Calculated properties

According to ωB97M-V//ωB97X-D3(BJ), the gas-phase dissociative ionization e⁻ + WF6(PMe3) → WF5(PMe3) + F⁺ + 2 e⁻ (remark: not checked against measurements) has a thermochemical threshold E_th(0 K) of 21.32 eV.

According to CCSD(T)//ωB97X-D3(BJ), the gas-phase dissociative ionization e⁻ + Te(iPr)2 → Te(iPr) + iPr⁺ + 2 e⁻ (remark: not checked against measurements; a structure keeps a stray imaginary mode) has a thermochemical threshold E_th(0 K) of 9.51 eV.

At the r2SCAN-D4//ωB97X-D3(BJ) level, the gas-phase ion-pair formation e⁻ + BMe2(OSiH3) → BMe2⁺ + SiH3O⁻ + e⁻ (remark: not checked against measurements) shows a thermochemical threshold E_th(0 K) of 9.10 eV.

According to B2GP-PLYP-D3(BJ)//ωB97X-D3(BJ), the reaction RuO2(g) + e⁻ → RuO⁺(g) + O(g) + 2e⁻ (remark: not checked against measurements; a ground state's spin is unsure) has a thermochemical threshold E_th(0 K) of 14.01 eV.

According to ωB97M-V//ωB97X-D3(BJ), the gas-phase dissociative ionization e⁻ + As(OMe)2 → As(OMe) + OCH3⁺ (rearranged) + 2 e⁻ (remark: not checked against measurements) has a thermochemical threshold E_th(0 K) of 10.18 eV.

At the ωB97M-V//ωB97X-D3(BJ) level, the gas-phase dissociative electron attachment e⁻ + SiH3Me → SiH2Me⁻ + H (remark: not checked against measurements) shows a thermochemical threshold E_th(0 K) of 2.79 eV.

At the ωB97M-V//ωB97X-D3(BJ) level, electron-impact dissociative attachment of CH2FCH=CH2 gas producing CH2FCCH2 + H⁻ (parent molecule: 3-fluoropropene) (remark: not checked against measurements) shows a thermochemical threshold E_th(0 K) of 3.88 eV.

According to ωB97M-V//ωB97X-D3(BJ), the gas-phase ion-pair formation e⁻ + TaF5(SMe2) → TaF4(SMe2)⁺ + F⁻ + e⁻ (remark: not checked against measurements) has a thermochemical threshold E_th(0 K) of 9.26 eV.

According to r2SCAN-D4//ωB97X-D3(BJ), the gas-phase dissociative electron attachment e⁻ + SnMe3(NMe2) → SnMe2(NMe2) + CH3⁻ (remark: not checked against measurements) has a thermochemical threshold E_th(0 K) of 2.58 eV.

According to B2GP-PLYP-D3(BJ)//ωB97X-D3(BJ), the reaction SrBr2(g) + e⁻ → SrBr⁺(g) + Br(g) + 2e⁻ (remark: not checked against measurements) has a thermochemical threshold E_th(0 K) of 9.84 eV.

At the ωB97M-V//ωB97X-D3(BJ) level, the gas-phase dissociative ionization e⁻ + BMeI2 → BMeI + I⁺ + 2 e⁻ (remark: not checked against measurements) shows a thermochemical threshold E_th(0 K) of 13.82 eV.

At the r2SCAN-D4//ωB97X-D3(BJ) level, the reaction Cu(OH)(g) + e⁻ → Cu(g) + OH⁺(g) + 2e⁻ (remark: not checked against measurements) shows a thermochemical threshold E_th(0 K) of 16.15 eV.

According to ωB97M-V//ωB97X-D3(BJ), the gas-phase dissociative electron attachment e⁻ + ZrMe4 → ZrMe3 + CH3⁻ (remark: not checked against measurements) has a thermochemical threshold E_th(0 K) of 3.18 eV.

According to ωB97M-V//ωB97X-D3(BJ), the gas-phase ion-pair formation e⁻ + BH(NHMe)2 → B(NHMe)2⁺ + H⁻ + e⁻ (remark: not checked against measurements) has a thermochemical threshold E_th(0 K) of 9.10 eV.

At the B2GP-PLYP-D3(BJ)//ωB97X-D3(BJ) level, the gas-phase dissociative ionization e⁻ + AlH(SiMe3) → AlH + SiMe3⁺ + 2 e⁻ (remark: not checked against measurements) shows a thermochemical threshold E_th(0 K) of 7.70 eV.

According to B2GP-PLYP-D3(BJ)//ωB97X-D3(BJ), the gas-phase dissociative ionization e⁻ + Al(nPr)Cl → AlCl + nPr⁺ (rearranged) + 2 e⁻ (remark: not checked against measurements) has a thermochemical threshold E_th(0 K) of 8.47 eV.

At the CCSD(T)//ωB97X-D3(BJ) level, the TiH2Cl + Cl⁺ + 2e⁻ channel in the electron ionization of gas-phase TiH2Cl2 (remark: not checked against measurements; some of this molecule's thresholds have a large triples correction) shows a thermochemical threshold E_th(0 K) of 17.38 eV.

According to CCSD(T)//ωB97X-D3(BJ), the gas-phase dissociative electron attachment e⁻ + SiH2(iPr) → SiH2 + iPr⁻ (remark: not checked against measurements) has a thermochemical threshold E_th(0 K) of 2.66 eV.

At the ωB97M-V//ωB97X-D3(BJ) level, the gas-phase dissociative electron attachment e⁻ + VO(OiPr)3 → VO(OiPr)2⁻ + OiPr (remark: not checked against measurements) shows a thermochemical threshold E_th(0 K) of 2.19 eV.

According to CCSD(T)//ωB97X-D3(BJ), F⁻ production by DEA to gas-phase HfHF3 with HfHF2 as the neutral fragment (remark: not checked against measurements) has a thermochemical threshold E_th(0 K) of 3.81 eV.

According to CCSD(T)//ωB97X-D3(BJ), the reaction YH2(OH)(g) + e⁻ → YH(OH)⁺(g) + H(g) + 2e⁻ (remark: not checked against measurements) has a thermochemical threshold E_th(0 K) of 8.93 eV.

At the ωB97M-V//ωB97X-D3(BJ) level, I⁻ production by DEA to gas-phase TeI2 with TeI as the neutral fragment (remark: not checked against measurements) shows a thermochemical threshold E_th(0 K) of -1.54 eV.

At the CCSD(T)//ωB97X-D3(BJ) level, the gas-phase dissociative ionization e⁻ + NbO(OMe)2 → Nb(OMe)2 + O⁺ + 2 e⁻ (remark: not checked against measurements; a large triples correction) shows a thermochemical threshold E_th(0 K) of 20.80 eV.

At the ωB97M-V//ωB97X-D3(BJ) level, the gas-phase dissociative electron attachment e⁻ + Ni(EtCp)(OH) → Ni(OH) + EtCp⁻ (remark: not checked against measurements) shows a thermochemical threshold E_th(0 K) of 1.73 eV.